DFT results

Q: What does r2SCAN meta-GGA give for an In atom (bonded to 5 O; 3.66 Å from the defect) at an O vacancy (charge 0; the missing O was bonded to 2 In and 2 Zn; nearest metals In at 1.5 Å, Zn at 2.3 Å, In at 2.3 Å, Zn at 3.3 Å and Ga at 3.4 Å) in amorphous InGaZnO4 of low density (5.24 g/cm³) (remark: such values missed their lab check, which had only other elements; a learned potential made the glass)?
A: The C_Q (e²qQ/h) of ¹¹⁵In is 185 MHz and the electric-field-gradient (EFG) asymmetry η is 0.84.